Simulation summary

formula  symmetry  method  remark  highest phonon wavenumber at q = 0 (without LO–TO splitting) [cm^-1]
NSnZr2  R3m, rhombohedral  DFT (PBEsol)  without LO-TO splitting  505